* (0 0 1)-oriented MnCe2N3 surface (Immm): DFT (PBEsol) work function 2.28 eV
* (0001)-oriented zirconium ditelluride surface (P-3c1): r2SCAN+rVV10 work function 5.02 eV
* (1 1 2)-oriented PtZrGe surface (Pnma): DFT (r2SCAN) work function 4.41 eV
* (10-10)-oriented Ga2Ta2C surface (P6_3/mmc): r2SCAN+rVV10 work function 4.20 eV